Computed values

crystal; space group; observed; theory; remark; result
tetragonal In2GeS; I-42d; -; HSE06; -; computed bandgap 0.59 eV
TiO2-II; -; TiO2 (rutile, P42/mnm): highest zone-centre phonon = 826 cm⁻¹ (single crystal, B2g mode); r2SCANh; without LO-TO splitting; ω_max(Γ) 840 cm⁻¹